Computed values

At the HSE level, a (110)-oriented LiBiI₄ surface [Imma] (9.4 Å thin film) (remark: doubtful: differences from other cells or methods may come from unequal k-meshes, smearings or other settings) shows a computed band gap of 2.68 eV.
According to MACE-MPA-0+D3(BJ) (machine-learned potential), Mg₄SnSiO₈ [F-43m] has a volume per atom of 10.6 Å³/atom.
According to PBE0, an In-for-Hf substitution in CdHfO₃ [R3c] (site fraction 1/6) (remark: doubtful: the moment doesn't fit the electron count, so bands are partly filled on this k-mesh) has a computed largest energy gap near the Fermi level of 3.602 eV, a computed E_LUMO − E_HOMO of 0.000 eV, a cell spin magnetic moment of 0.777 Bohr magnetons and a maximum local spin moment of 0.167 Bohr magnetons.
According to optB86b-vdW, a sheet of InGaSe2 [P63mc] (2 layers) (remark: doubtful) has an electron affinity of 4.53 eV.